{"compound": "Rb2NpO4", "space_group": "No. 139", "method": "r2SCAN+U", "cell volume per atom [Å^3/atom]": 18.6}